First-principles data

According to r2SCAN meta-GGA, Ru4Zn2Si3 in I4/mmm has a bulk modulus B$_{0}$ of 208 GPa.